We ran DFT-PBEsol on a neutral vacant oxygen site (site 2 of 2) in Ti6C2NO3 (C2/m, No. 12) (36-site supercell, all Δμ = 0 relative to the elemental phases) and found that its defect formation energy is 4.7 eV. When a neutral hydrogen interstitial in V3P (I-4, No. 82) (32-site supercell, all Δμ = 0 relative to the elemental phases) is calculated with r2SCAN-L (remark: doubtful: it includes the strain energy of another functional's geometry), the defect formation energy is -0.2 eV. When a neutral yttrium-on-gallium antisite in GaYSr (P4/nmm, No. 129) (24-site supercell, all Δμ = 0 relative to the elemental phases) is calculated with DFT (r2SCAN), the defect formation energy is 3.9 eV. We ran rev-vdW-DF2 on a neutral vacant silicon site (site 4 of 4) in NbZr3Si4C8 (Pm, No. 6) (32-site supercell, all Δμ = 0 relative to the elemental phases) (remark: doubtful: it includes the strain energy of another functional's geometry) and found that its defect formation energy is 3.7 eV. We ran DFT (r2SCAN) on a neutral vacant calcium site in AlCu3Ca2Ge4 (P-4m2, No. 115) (30-site supercell, all Δμ = 0 relative to the elemental phases) and found that its defect formation energy is 3.4 eV. When a neutral vacant silicon site (next to 1 Ge, 1 Nb, 4 Si and 4 W) in WNbGe2Si2 (P4mm, No. 99) (24-site supercell, all Δμ = 0 relative to the elemental phases) is calculated with DFT (r2SCAN), the defect formation energy is 3.0 eV. When a neutral aluminum-on-cobalt antisite (site 1 of 2) in Al6NiCo3Ru2 (Pmmm, No. 47) (24-site supercell, all Δμ = 0 relative to the elemental phases) is calculated with hybrid DFT (HSE06) (remark: doubtful: it includes the strain energy of another functional's geometry), the defect formation energy is -0.1 eV. We ran PBEsol+D3(BJ) on a neutral vacant sodium site in Bi2Au3Na2Rb (R-3m, No. 166) (32-site supercell, all Δμ = 0 relative to the elemental phases) (remark: doubtful: it includes the strain energy of another functional's geometry) and found that its defect formation energy is 1.5 eV. We ran hybrid DFT (HSE06) on a neutral gallium-on-aluminum antisite in Al2GaCuIr2Ti3 (Amm2, No. 38) (27-site supercell, all Δμ = 0 relative to the elemental phases) (remark: doubtful: it includes the strain energy of another functional's geometry) and found that its defect formation energy is 0.1 eV. When a neutral copper interstitial in ordered Cd0.5Hg0.5Te (P3121, No. 152) (36-site supercell, all Δμ = 0 relative to the elemental phases) is calculated with hybrid DFT (HSE06) (remark: doubtful: it includes the strain energy of another functional's geometry), the defect formation energy is 1.2 eV. We ran DFT (r2SCAN) on a neutral vacant gallium site in GaCuCl2I2 (P1, No. 1) (36-site supercell, all Δμ = 0 relative to the elemental phases) and found that its defect formation energy is 3.8 eV. When a neutral S-on-Sb antisite (next to 3 S and 3 Te) in Ge2Sb4S3Te5 (Cm) (42-atom cell, from the pure elements) is calculated with r2SCAN+rVV10, the defect formation energy is 1.3 eV.